formula  case  theory  remark  result
Sb-substituted wurtzite GaN (33.3% cation-site substitution)  stress-free, one quasi-random Ga32Sb16N48 cell, single domain  PBEsol  the same calculation in r2SCAN+rVV10 missed its lab check  piezoelectric constant d31 0.0 pm/V; piezoelectric constant d15 -0.4 pm/V
β-Si3N4(0001) slab capped with 6.0 NH2/nm² and 6.0 NH/nm²  etch step (*N)2(*NH)SiF + H2O(g) → (*N)2SiF(OH)···*NH2 (H2O adding across the Si-N back bond (to *NH); biaxially strained by -4%), 1.38 nm² cell  HSE06-D3(BJ)//r2SCAN+rVV10 with a CCSD(T) cluster correction  r2SCAN+rVV10 missed its lab check on barriers  activation barrier (from the adsorbed state) 2.10 eV; transition-state energy (relative to the separated reactants) 1.69 eV; reverse barrier 0.90 eV
isolated Ca⁰–Cd⁰ atom pair  lowest electronic state found, spin-unrestricted  scalar-relativistic MP2  unlike r2SCAN's  net number of unpaired spins (2.2 Å apart) 0.00; net number of unpaired spins (2.4 Å apart) 0.00
gas-phase reaction ZnCl(NiPr2)⁻ → Zn(NiPr2)⁻ + Cl  -  ωB97M-V//ωB97X-D3(BJ)  not checked against measurements  dissociation energy at 0 K 3.77 eV
reaction Rh(EtCp)(chd)* + O* → Rh(cyclo[CH2CHCHCHCHCH])(EtCp)* + OH* on Rh(111)  chd: 1,3-cyclohexadiene  harmonic transition-state theory on RPBE//rev-vdW-DF2  -  log10 of the forward rate constant in s⁻¹ (200 °C, per site at unit coverages) -1.3; log10 of the forward rate constant in s⁻¹ (300 °C, per site at unit coverages) 1.2; log10 of the forward rate constant in s⁻¹ (400 °C, per site at unit coverages) 2.9; log10 of the backward rate constant in s⁻¹ (300 °C, per site at unit coverages) -4.3
Y-doped polar orthorhombic ZrO2 (Pca2₁) with Y on 6.25% of cation sites and charge-compensating vacancies on 1.56% of O sites  (001) film at -2% biaxial strain, one quasi-random Zr30Y2O63 cell, single domain, axis 1 the long one and 3 along the polarization as counted from fluorite  r2SCAN  not checked against measurements  piezoelectric constant e31 -0.55 C/m²; piezoelectric constant e32 -1.85 C/m²; piezoelectric constant e15 0.00 C/m²; piezoelectric constant e24 0.84 C/m²
Al,F-codoped monoclinic Hf0.5Zr0.5O2 (P21/c) with Al on 3.12% of cation sites and F on 1.56% of anion sites  stress-free, one quasi-random Zr16Hf15AlO63F cell  LDA  -  mean static permittivity (at fixed strain) 18.2; lowest principal static permittivity (at fixed strain) 15.0; middle principal static permittivity (at fixed strain) 19.2; highest principal static permittivity (at fixed strain) 20.6
gaseous AlHI  name: hydridoiodoaluminium  ωB97X-D3(BJ)  -  harmonic wavenumber (mode 1 of 3 in ascending order) 362 cm-1; harmonic wavenumber (mode 2 of 3 in ascending order) 542 cm-1; harmonic wavenumber (mode 3 of 3 in ascending order) 1847 cm-1